With DFT (PBEsol), we obtain for 6-atom Al nucleus on a Ta(110) substrate (non-reacted adsorption configuration) (remark: the same calculation in r2SCAN+rVV10 missed its lab check) an energy of the heaped or upright form less the flat-lying form of 0.37 eV. With DFT (PBEsol), we obtain for Al_4 cluster on the clean m-HfO2(-111) surface (non-reacted adsorption configuration) (remark: the same calculation in r2SCAN+rVV10 missed its lab check) an energy of the heaped or upright form less the flat-lying form of 0.29 eV. Calculations on monolayer MoS2 with an adsorbed Mn_6 cluster (non-reacted adsorption configuration) with HSE06+D3(BJ)//r²SCAN+rVV10 (remark: the same calculation in r2SCAN+rVV10 missed its lab check; the program warned about an electronic state) yield an energy of the heaped or upright form less the flat-lying form of 0.59 eV. With DFT (PBEsol), we obtain for adsorbed Mo cluster of size n = 5 on Mo(110) (non-reacted adsorption configuration) (remark: the same calculation in r2SCAN+rVV10 missed its lab check) an energy of the heaped or upright form less the flat-lying form of 1.56 eV.